{"compound": "amorphous HfO2 bearing 6.7 fluorine atoms per square nanometer", "system": "surface O atom (bonded to 3 Hf, and to Al of the adsorbate; 3.1 Å below the adsorbate-free surface's top heavy atom) beside intact adsorbed AlEt3, adsorbate coverage of 0.84 per nm²", "method": "r2SCAN+rVV10", "remark": "one small patch, and a learned potential made the glass; the surface is metastable, as it has a lower form", "minimum O–Hf bond length [angstrom]": 2.18, "maximum bond distance r_max(O–Hf) [angstrom]": 2.28, "surface–adsorbate O–Al bond length [angstrom]": 1.89}